DFT results

crystal & case & theory & remark & result \\
\hline
bare m-ZrO2(001) surface & ordered monolayer of the thiol C4H10S (R-SH → RS* + H*, R = butyl, H* on a surface anion), surface density 2.48 molecules per nm², 2 in each cell & optB88-vdW on rev-vdW-DF2 geometries & this kind of calculation missed its lab check; such changes were mostly too negative; the surface may rebuild to a lower form & work function shift relative to the uncoated surface, from the vacuum potential step in the absence of band bending -0.74 eV \\
bare Ta(110) & ordered monolayer of the sulfonic acid C4H10O3S (R-SO3H → RSO3* + ½ H2, R = butyl), 3.72 molecules per nm², 2 per cell & rev-vdW-DF2 & this kind of calculation missed its lab check; such changes were mostly too negative & WF shift vs. uncoated substrate -3.12 eV \\
(111) face of bare silver & ordered monolayer of the phosphonic acid C6H7O3P (R-PO(OH)2 → RPO3* + H2, R = phenyl), surface density 3.97 molecules per nm², 2 in each cell & r2SCAN+rVV10 on rev-vdW-DF2 geometries & this kind of calculation missed its lab check; such changes were mostly too negative & WF shift vs. uncoated substrate 0.46 eV \\